Computed values

| compound | system | functional | result |
|---|---|---|---|
| layered hexagonal (held flat) GaN with Gd on 16.7% of the cation sites | clamped to the wurtzite phase's (0001) plane at 0% biaxial strain, one quasi-random Ga40Gd8N48 cell | r2SCAN+rVV10 | average QTAIM atomic charge of Ga 1.65 e; average QTAIM atomic charge of Gd 1.91 e; average QTAIM atomic charge of N -1.70 e |
| nonpolar layered hexagonal GaN with its layers held flat and zinc substituting for 2.08% of the cations and oxygen for 2.08% of the anions | zero external stress, random alloy modelled by one Ga47ZnN47O SQS | r2SCAN+rVV10 | average QTAIM atomic charge of Ga 1.71 e; average QTAIM atomic charge of Zn 1.19 e; average QTAIM atomic charge of N -1.71 e; average QTAIM atomic charge of O -1.36 e |
| zinc-blende-type Ga0.75Sc0.25N alloyed with Lu at a cation fraction of 12.5% | zero external stress, random alloy modelled by one Ga30Sc12Lu6N48 SQS | r2SCAN+rVV10 | average QTAIM atomic charge of Ga 1.61 e; average QTAIM atomic charge of Sc 1.87 e; average QTAIM atomic charge of Lu 1.92 e; average QTAIM atomic charge of N -1.72 e |
| B-substituted wurtzite Ga0.75Sc0.25N (4.17% cation-site substitution) | zero external stress, random alloy modelled by one Ga34Sc12B2N48 SQS | r2SCAN+rVV10 | average QTAIM atomic charge of Ga 1.64 e; average QTAIM atomic charge of Sc 1.89 e; average QTAIM atomic charge of B 2.18 e; average QTAIM atomic charge of N -1.73 e |
| rocksalt-structured GaN with 8.33% of its cation sites taken by Ca and 8.33% by Hf | zero external stress, random alloy modelled by one Ga40Ca4Hf4N48 SQS | r2SCAN+rVV10 | average QTAIM atomic charge of Ga 1.71 e; average QTAIM atomic charge of Hf 2.44 e; average QTAIM atomic charge of Ca 1.44 e; average QTAIM atomic charge of N -1.75 e |
| zinc and molybdenum co-doped GaN, hexagonal BN-like polymorph with planarity enforced, 12.5% and 4.17% of cation sites respectively | zero external stress, random alloy modelled by one Ga40Zn6Mo2N48 SQS | r2SCAN+rVV10 | average QTAIM atomic charge of Ga 1.69 e; average QTAIM atomic charge of Zn 1.14 e; average QTAIM atomic charge of Mo 2.26 e; average QTAIM atomic charge of N -1.65 e |
| magnesium and niobium co-doped GaN, hexagonal BN-like polymorph with planarity enforced, 8.33% and 4.17% of cation sites respectively | zero external stress, random alloy modelled by one Ga42Mg4Nb2N48 SQS | r2SCAN+rVV10 | average QTAIM atomic charge of Ga 1.70 e; average QTAIM atomic charge of Mg 1.71 e; average QTAIM atomic charge of Nb 2.39 e; average QTAIM atomic charge of N -1.73 e |
| La-substituted wurtzite GaN (33.3% cation-site substitution) | (0001) growth plane, +1% biaxial strain, disorder represented by a single quasi-random Ga32La16N48 supercell | r2SCAN+rVV10 | average QTAIM atomic charge of Ga 1.58 e; average QTAIM atomic charge of La 1.83 e; average QTAIM atomic charge of N -1.67 e |
| B-substituted wurtzite GaN (4.17% cation-site substitution) | (0001) growth plane, -3% biaxial strain, disorder represented by a single quasi-random Ga46B2N48 supercell | r2SCAN+rVV10 | average QTAIM atomic charge of Ga 1.68 e; average QTAIM atomic charge of B 2.23 e; average QTAIM atomic charge of N -1.70 e |
| a random zinc-blende In0.5Ga0.5P alloy | - | r²SCAN | mean q_Bader(Ga) 0.93 e; mean q_Bader(In) 0.97 e; mean q_Bader(P) -0.95 e |
| Lu-substituted wurtzite GaN (8.33% cation-site substitution) | (0001) growth plane, +3% biaxial strain, disorder represented by a single quasi-random Ga44Lu4N48 supercell | r2SCAN+rVV10 | average QTAIM atomic charge of Ga 1.64 e; average QTAIM atomic charge of Lu 1.98 e; average QTAIM atomic charge of N -1.67 e |
| Mg and Hf co-doped wurtzite GaN (4.17% and 4.17% of cation sites, respectively) | zero external stress, random alloy modelled by one Ga44Mg2Hf2N48 SQS | r2SCAN+rVV10 | average QTAIM atomic charge of Ga 1.66 e; average QTAIM atomic charge of Mg 1.70 e; average QTAIM atomic charge of Hf 2.34 e; average QTAIM atomic charge of N -1.69 e |